Computed values

Task: estimate the HISS result for the (11-20) surface of NaMgCuF6 (space group P312, no. 149) (5.1 Å film) (remark: doubtful: the run may have ended in a false, metastable or unconverged electronic or spin state).
Answer: ionization potential 10.46 eV

Task: estimate the r²SCAN+rVV10 result for the (100) surface of KLiS (space group P4/nmm, no. 129) (8.5 Å film).
Answer: ionization potential 4.13 eV

Task: estimate the DFT-LDA result for the (010) surface of K2HgTe2 (space group C2/m, no. 12) (10.6 Å film).
Answer: ionization potential 4.87 eV

Q: What does r²SCAN give for the (010) surface of Cd3O2S (space group Cc, no. 9) (5.7 Å film)?
A: The ionization potential is 6.19 eV.

Task: estimate the r²SCAN result for the (010) surface of Cu2ZnSiS3Se (space group Cm) (14.8 Å film).
Answer: ionization potential 5.66 eV

Task: estimate the r²SCAN result for the (11-20) surface of SrAg2Te2 (space group P-3m1) (13.9 Å film).
Answer: ionization potential 4.57 eV

Task: estimate the r²SCAN result for the (11-20) surface of BaV2F6 (space group P-31m) (11.0 Å film) (remark: not the ground state).
Answer: ionization potential 3.25 eV

Q: What does HSE give for a neutral Ga-on-In antisite in a sheet of InGa3Se3S (32-atom cell)?
A: The ionization potential is 6.44 eV.

Q: What does r²SCAN+SOC give for the (100) surface of MgTl2SiTe4 (space group I-42m, no. 121) (8.3 Å film)?
A: The ionization potential is 5.60 eV.

Task: estimate the r²SCAN+rVV10 result for the (100) surface of LaYO2Te (space group I4mm, no. 107) (8.0 Å film).
Answer: ionization potential 2.88 eV

Q: What does r²SCAN give for a 2D sheet of Ge2Si10H3 (with Cl for the outermost H)?
A: The ionization potential is 5.83 eV.

Q: What does DFT-LDA give for the (11-20) surface of TlCdInBr6 (space group P312, no. 149) (3.5 Å film)?
A: The ionization potential is 7.02 eV.

Q: What does HSE give for a sheet of PtTeSe4?
A: The ionization potential is 5.37 eV.

Task: estimate the r²SCAN result for the (11-20) surface of cesium hexafluoroaurate(V) (space group R-3m, no. 166) (16.1 Å film).
Answer: ionization potential 9.18 eV

Task: estimate the GGA-PBEsol result for a 2D sheet of In2S2Se (space group R-3m, no. 166) (2 layers) (remark: doubtful: the cells may differ in a second way, such as a distortion that only some of them made, so their differences needn't come from the stated change).
Answer: ionization potential 6.29 eV

Q: What does HSE06@PBE give for the (001) surface of KSbF6 (space group Fm-3m) (4.5 Å film)?
A: The ionization potential is 11.27 eV.